Calculated properties

r2SCAN predicts that cubic Bi2Mg6PN (space group Fm-3m) has a shear modulus G of 41.6 GPa, an E of 103 GPa, a transverse contraction ratio of 0.24, a ρ of 5.07 g/cc, a bulk modulus −V(∂P/∂V) of 65.4 GPa and a universal anisotropy index A^U of 0.07. r2SCAN+rVV10 gives C9H12N2O3 (space group P-1) a shear modulus G of 6.5 GPa, an E of 16.9 GPa, a transverse contraction ratio of 0.31, a ρ of 1.49 g/cc, a bulk modulus −V(∂P/∂V) of 14.2 GPa and a universal anisotropy index A^U of 2.1. r2SCAN gives tetragonal InPdTiZr (space group P4mm) a shear modulus G of 37.4 GPa, an E of 101 GPa, a transverse contraction ratio of 0.35, a ρ of 7.99 g/cc, a bulk modulus −V(∂P/∂V) of 114 GPa and a universal anisotropy index A^U of 3.1. r2SCAN predicts that SrPt2Al2 (space group I4/mmm) has a shear modulus G of 34.5 GPa, an E of 92.5 GPa, a transverse contraction ratio of 0.34, a ρ of 8.91 g/cc, a bulk modulus −V(∂P/∂V) of 96.8 GPa and a universal anisotropy index A^U of 0.24. r2SCAN gives monoclinic Ir8Rh2Co (space group C2/m) a shear modulus G of 205 GPa, an E of 512 GPa, a transverse contraction ratio of 0.25, a ρ of 19.6 g/cc, a bulk modulus −V(∂P/∂V) of 340 GPa and a universal anisotropy index A^U of 0.23. r2SCAN+rVV10 gives Mn2Zr3Se8 (space group C2/m) a shear modulus G of 24.8 GPa, an E of 62.5 GPa, a transverse contraction ratio of 0.26, a ρ of 5.34 g/cc, a bulk modulus −V(∂P/∂V) of 43.1 GPa and a universal anisotropy index A^U of 0.19. r2SCAN+U predicts that monoclinic V2CrRbO7 (space group P2/c) has a shear modulus G of 43.7 GPa, an E of 109 GPa, a transverse contraction ratio of 0.24, a ρ of 4.23 g/cc, a bulk modulus −V(∂P/∂V) of 57.6 GPa and a universal anisotropy index A^U of 2.2. r2SCAN predicts that hexagonal Al3Th (space group P6_3/mmc) has a shear modulus G of 46.3 GPa, an E of 118 GPa, a transverse contraction ratio of 0.28, a ρ of 6.12 g/cc, a bulk modulus −V(∂P/∂V) of 89.1 GPa and a universal anisotropy index A^U of 1.2. When it is measured, the density is 6.14 g/cm³ (hexagonal, powder, experimental density; X-ray density is identical). r2SCAN gives hexagonal CuZr3Hf3Sb2 (space group P-62m) a shear modulus G of 72.9 GPa, an E of 183 GPa, a transverse contraction ratio of 0.26, a ρ of 9.73 g/cc, a bulk modulus −V(∂P/∂V) of 124 GPa and a universal anisotropy index A^U of 0.22. r2SCAN+rVV10 gives rhombohedral Sc3MgCa3Te8 (space group R-3m) a shear modulus G of 29.8 GPa, an E of 73.9 GPa, a transverse contraction ratio of 0.24, a ρ of 4.85 g/cc, a bulk modulus −V(∂P/∂V) of 47.2 GPa and a universal anisotropy index A^U of 0.73. r2SCAN gives cubic Fe6MnV (space group Pm-3) a shear modulus G of 94.4 GPa, an E of 233 GPa, a transverse contraction ratio of 0.23, a ρ of 7.49 g/cc, a bulk modulus −V(∂P/∂V) of 145 GPa and a universal anisotropy index A^U of 1.0. r2SCAN gives hexagonal SnPdPr (space group P-62m) a shear modulus G of 43.9 GPa, an E of 114 GPa, a transverse contraction ratio of 0.30, a ρ of 8.64 g/cc, a bulk modulus −V(∂P/∂V) of 92.8 GPa and a universal anisotropy index A^U of 0.16. r2SCAN predicts that Sr3Ni4Al2 (space group C2/m) has a shear modulus G of 23.3 GPa, an E of 59.9 GPa, a transverse contraction ratio of 0.29, a ρ of 4.75 g/cc, a bulk modulus −V(∂P/∂V) of 45.3 GPa and a universal anisotropy index A^U of 0.82. r2SCAN+rVV10 gives rhombohedral Bi6SiTe10 (space group R-3m) a shear modulus G of 20.0 GPa, an E of 49.4 GPa, a transverse contraction ratio of 0.23, a ρ of 7.42 g/cc, a bulk modulus −V(∂P/∂V) of 29.1 GPa and a universal anisotropy index A^U of 1.5. r2SCAN+rVV10 predicts that triclinic C12H19N5O2 (space group P-1) has a shear modulus G of 8.0 GPa, an E of 20.6 GPa, a transverse contraction ratio of 0.29, a ρ of 1.49 g/cc, a bulk modulus −V(∂P/∂V) of 14.9 GPa and a universal anisotropy index A^U of 1.7. r2SCAN predicts that Y4CS3 (space group Cmmm) has a shear modulus G of 69.8 GPa, an E of 170 GPa, a transverse contraction ratio of 0.22, a ρ of 4.78 g/cc, a bulk modulus −V(∂P/∂V) of 102 GPa and a universal anisotropy index A^U of 0.43. r2SCAN gives tetragonal CuMg2Sc2 (space group I4/mmm) a shear modulus G of 34.1 GPa, an E of 85.6 GPa, a transverse contraction ratio of 0.25, a ρ of 3.24 g/cc, a bulk modulus −V(∂P/∂V) of 56.6 GPa and a universal anisotropy index A^U of 1.8. r2SCAN gives TiMnB4 (space group P6/mmm) a shear modulus G of 216 GPa, an E of 497 GPa, a transverse contraction ratio of 0.15, a ρ of 4.96 g/cc, a bulk modulus −V(∂P/∂V) of 228 GPa and a universal anisotropy index A^U of 0.31. r2SCAN predicts that AgZn (space group I41/amd) has a shear modulus G of 23.6 GPa, an E of 66.0 GPa, a transverse contraction ratio of 0.40, a ρ of 9.22 g/cc, a bulk modulus −V(∂P/∂V) of 105 GPa and a universal anisotropy index A^U of 18. r2SCAN gives orthorhombic CdPt2Ca2 (space group Immm) a shear modulus G of 31.1 GPa, an E of 82.8 GPa, a transverse contraction ratio of 0.33, a ρ of 8.69 g/cc, a bulk modulus −V(∂P/∂V) of 78.0 GPa and a universal anisotropy index A^U of 0.38. r2SCAN predicts that LaRh2ZnSi (space group P4/nmm) has a shear modulus G of 52.2 GPa, an E of 139 GPa, a transverse contraction ratio of 0.33, a ρ of 8.14 g/cc, a bulk modulus −V(∂P/∂V) of 136 GPa and a universal anisotropy index A^U of 0.15. r2SCAN+rVV10 predicts that monoclinic Ba12P5N2 (space group C2/m) has a shear modulus G of 9.0 GPa, an E of 24.7 GPa, a transverse contraction ratio of 0.37, a ρ of 4.37 g/cc, a bulk modulus −V(∂P/∂V) of 31.3 GPa and a universal anisotropy index A^U of 3.7. r2SCAN gives tetragonal Al5Rh (space group I4/mcm) a shear modulus G of 48.8 GPa, an E of 128 GPa, a transverse contraction ratio of 0.31, a ρ of 4.00 g/cc, a bulk modulus −V(∂P/∂V) of 108 GPa and a universal anisotropy index A^U of 0.72. r2SCAN gives monoclinic In3Cu2Y2 (space group C2/m) a shear modulus G of 42.2 GPa, an E of 107 GPa, a transverse contraction ratio of 0.27, a ρ of 7.21 g/cc, a bulk modulus −V(∂P/∂V) of 79.2 GPa and a universal anisotropy index A^U of 0.36.